DFT results

When monoclinic ordered Sc$_{0.5}$Al$_{0.25}$Ga$_{0.25}$N (C2/m) is calculated with DFT (LDA) (remark: doubtful), the m$_{e}$* is 0.43 mₑ.
When orthorhombic Al$_{3}$NPAs (Imm2) is calculated with DFT (LDA), the m$_{e}$* is 0.17 mₑ.
When monoclinic Te$_{3}$SeO$_{8}$ (Pm) is calculated with rVV10, the m$_{e}$* is 0.95 mₑ.
We ran EV93 on Mn2CdHgS3Se (Pm) (remark: not the ground state) and found that its m$_{e}$* is 0.13 mₑ.
When tetragonal Ga$_{3}$CuP$_{2}$Te$_{2}$ (P-4m2) is calculated with DFT (r2SCAN) (remark: doubtful), the m$_{e}$* is 0.16 mₑ.
When tetragonal Cu$_{2}$Sc$_{2}$Sr$_{3}$O$_{5}$Te$_{2}$ (I4/mmm) is calculated with DFT (r2SCAN) (remark: doubtful), the m$_{e}$* is 0.35 mₑ.
We ran PBEsol+D3(BJ) on hexagonal TlKS$_{2}$ (P-6m2) and found that its m$_{e}$* is 0.33 mₑ.
When rhombohedral Cd$_{2}$Pb$_{3}$S$_{2}$Se$_{3}$ (R3m) is calculated with DFT (LDA), the m$_{e}$* is 0.18 mₑ.
When monoclinic VNO (P2$_{1}$/c) is calculated with DFT (PBEsol), the m$_{e}$* is 1.16 mₑ.
When orthorhombic Ca$_{3}$SeC$_{3}$ (Cmmm) is calculated with DFT (PBEsol), the m$_{e}$* is 0.37 mₑ.
When tetragonal SnAlAgS$_{4}$ (I-4) is calculated with DFT (LDA), the m$_{e}$* is 0.23 mₑ.
We ran DFT (PBEsol) on monoclinic AuK$_{5}$IBr$_{3}$ (Cm) and found that its m$_{e}$* is 0.90 mₑ.
When monoclinic CoFeBa$_{4}$O$_{6}$ (C2/m) is calculated with DFT (r2SCAN) (remark: doubtful), the m$_{e}$* is 0.39 mₑ.
When C2ZnN2S2 (P21/c) is calculated with rVV10, the m$_{e}$* is 1.16 mₑ.
When tetragonal ordered Rb$_{0.5}$Na$_{0.5}$HCl$_{2}$ (I422) is calculated with mTASK, the m$_{e}$* is 1.64 mₑ.
We ran LMBJ on monoclinic ordered Cs$_{0.5}$Rb$_{0.5}$NaCdO$_{2}$ (Cm) and found that its m$_{e}$* is 0.46 mₑ.